| crystal | system | theory | remark | thermochemical reaction threshold ΔE(0 K) [eV] |
|---|---|---|---|---|
| gas-phase dissociative electron attachment e⁻ + BCl2(dmp) → BCl(dmp)⁻ (as loosely held pieces) + Cl | dmp: 3-dimethylaminopropyl | ωB97M-V//ωB97X-D3(BJ) | not checked against measurements | 5.44 |
| gas-phase dissociative ionization e⁻ + SnH3(iPr) → SnH3 + iPr⁺ + 2 e⁻ | - | CCSD(T)//ωB97X-D3(BJ) | not checked against measurements | 10.06 |
| dissociative ionization of gaseous Ga(NH2)3 to Ga(NH2)2⁺ + NH2 + 2e⁻ by electron impact | - | r²SCAN-D4//ωB97X-D3(BJ) | not checked against measurements | 10.31 |
| the gas-phase dissociative ionization e⁻ + PO2 → PO + O⁺ + 2 e⁻ | - | PBE0-D3(BJ)//ωB97X-D3(BJ) | not checked against measurements | 18.98 |
| the gas-phase ion-pair formation e⁻ + TeHBr → TeH⁺ + Br⁻ + e⁻ | - | CCSD(T)//ωB97X-D3(BJ) | not checked against measurements | 7.72 |
| dissociative electron ionization of gaseous SnH2(AsH3) to SnH2⁺ (as an ion–neutral complex), AsH3 and 2 electrons | - | CCSD(T)//ωB97X-D3(BJ) | not checked against measurements | 8.21 |
| reaction SbO(g) + e⁻ → Sb⁺(g) + O⁻(g) + e⁻ | - | B2GP-PLYP-D3(BJ)//ωB97X-D3(BJ) | not checked against measurements; an atom's spin-orbit lowering may be too small | 11.49 |
| gas-phase dissociative electron attachment e⁻ + SiMe2(NiPr2) → SiMe(NiPr2)⁻ + CH3 | - | r²SCAN-D4//ωB97X-D3(BJ) | not checked against measurements | 2.08 |
| gas-phase reaction e + MoCl3I → MoCl2I + Cl⁺ + 2e | - | ωB97M-V//ωB97X-D3(BJ) | not checked against measurements | 16.34 |
| gas-phase dissociative electron attachment e⁻ + TiF2(NMe2) → TiF2⁻ + NMe2 | - | PBE0-D3(BJ)//ωB97X-D3(BJ) | not checked against measurements | 2.74 |
| capture of a free electron by vapor-phase SiF(OH)2 with dissociation to SiF(OH)⁻ + OH | - | CCSD(T)//ωB97X-D3(BJ) | not checked against measurements | 3.47 |
| gas-phase dissociative ionization e⁻ + PGMEA → CH3CHOC(O)CH3 + CH2OMe⁺ + 2 e⁻ | parent molecule: 1-methoxy-2-propyl acetate | B2GP-PLYP-D3(BJ)//ωB97X-D3(BJ) | this method's mean absolute error is over its lab check's limit | 10.44 |
| gas-phase reaction e + AsClBr → AsCl + Br⁺ + 2e | - | ωB97M-V//ωB97X-D3(BJ) | not checked against measurements | 14.25 |
| gas-phase reaction e + SnH(NH2)3 → Sn(NH2)3 + H⁺ + 2e | - | CCSD(T)//ωB97X-D3(BJ) | not checked against measurements | 16.63 |
| gas-phase ion-pair formation e⁻ + MeSO3H → CH3SO2⁺ + OH⁻ + e⁻ | parent molecule: methanesulfonic acid | CCSD(T)//ωB97X-D3(BJ) | not checked against measurements | 10.73 |
| the gas-phase dissociative ionization e⁻ + CH3CHF2 → CHF2CH2⁺ (rearranged) + H + 2 e⁻ | parent molecule: 1,1-difluoroethane | CCSD(T)//ωB97X-D3(BJ) | - | 12.06 |
| gas-phase ion-pair formation e⁻ + SiMe(OH)2 → SiMe(OH)⁺ + OH⁻ + e⁻ | - | r²SCAN-D4//ωB97X-D3(BJ) | not checked against measurements | 10.40 |
| gas-phase dissociative electron attachment e⁻ + Cu(thd) → Cu⁻ + thd | thd: 2,2,6,6-tetramethyl-3,5-heptanedionato | ωB97M-V//ωB97X-D3(BJ) | not checked against measurements | 2.37 |
| the gas-phase dissociative ionization e⁻ + BH2(OMe) → BH2 + OCH3⁺ (rearranged) + 2 e⁻ | - | PBE0-D3(BJ)//ωB97X-D3(BJ) | not checked against measurements | 13.16 |
| dissociative electron attachment to gas-phase GaOBr yielding O⁻ and GaBr | - | B2GP-PLYP-D3(BJ)//ωB97X-D3(BJ) | not checked against measurements | 1.82 |
| dissociative electron capture by gaseous SiHF2I to give SiHFI⁻ and atomic fluorine | - | r²SCAN-D4//ωB97X-D3(BJ) | not checked against measurements | 4.32 |
| electron-induced dipolar dissociation of gaseous TaF3(NH2) into F⁻ and TaF2(NH2)⁺ | - | PBE0-D3(BJ)//ωB97X-D3(BJ) | not checked against measurements | 9.58 |
| the gas-phase ion-pair formation e⁻ + TiCpBr3 → TiCpBr2⁺ + Br⁻ + e⁻ | - | r²SCAN-D4//ωB97X-D3(BJ) | not checked against measurements | 7.33 |
| dissociative electron capture by gaseous MoCl2Br2 to give MoClBr2⁻ and atomic chlorine | - | CCSD(T)//ωB97X-D3(BJ) | not checked against measurements; a large triples correction | 0.73 |